{"compound": "GeSc2S4", "space_group": "Cccm", "method": "DFT-r2SCAN", "m_e* [mₑ]": 0.51}
{"compound": "KAg2PCl6", "space_group": "R3", "method": "DFT-PBEsol", "m_e* [mₑ]": 1.19}
{"compound": "Pb2SrBaS4", "space_group": "P2/m", "method": "DFT-PBEsol", "m_e* [mₑ]": 0.27}
{"compound": "RbHg2AlTe4", "space_group": "I222", "method": "DFT-PBEsol", "m_e* [mₑ]": 0.21}
{"compound": "NiLuLiGe", "space_group": "F-43m", "method": "LAK", "m_e* [mₑ]": 0.49}
{"compound": "Al3In2Sc2N7", "space_group": "Cm", "system": "-2.4% uniaxial strain along [010], other dimensions held", "method": "DFT-PBEsol", "m_e* [mₑ]": 0.85}
{"compound": "Ga2CaSe2Te2", "space_group": "Cccm", "system": "+1.2% biaxial strain in the (001) plane", "method": "DFT-r2SCAN", "m_e* [mₑ]": 0.35}
{"compound": "C8H4Cr2Se8P2", "space_group": "Cmce", "method": "r²SCAN+rVV10", "m_e* [mₑ]": 1.14}
{"compound": "LiLaSe2", "space_group": "R-3m", "method": "DFT-r2SCAN", "m_e* [mₑ]": 0.51}
{"compound": "C5FeSe5", "space_group": "C2/c", "method": "DFT (LDA)", "m_e* [mₑ]": 3.53}
{"compound": "C14H24Sn2", "space_group": "C2/m", "method": "r²SCAN+D3(BJ)", "remark": "doubtful", "m_e* [mₑ]": 2.29}
{"compound": "cadmium silicon phosphide chalcopyrite", "system": "-1.6% uniaxial strain along [110]", "method": "DFT-HSE06", "m_e* [mₑ]": 0.32}
{"compound": "YSc2AlN4", "space_group": "C2/m", "system": "+2% biaxial strain in the (010) plane, other dimensions held", "method": "SCAN", "m_e* [mₑ]": 0.34}
{"compound": "delafossite copper gallium oxide", "system": "+3.38% shear strain between [1-100] and [0001]", "method": "SOGGA11", "m_e* [mₑ]": 0.51}
{"compound": "Sn2CaO5", "space_group": "C2/c", "method": "DFT-PBEsol", "m_e* [mₑ]": 0.29}
{"compound": "Cu6SnMoS8", "space_group": "F-43m", "method": "GLLB-SC", "m_e* [mₑ]": 2.03}